DFT results

According to HSE06, Co<sub>2</sub>Si<sub>2</sub>TaTi (space group Amm2) ((010) in-plane biaxial strain of -3.6%) (remark: without LO-TO splitting) has a highest zone-center phonon of 455 cm⁻¹.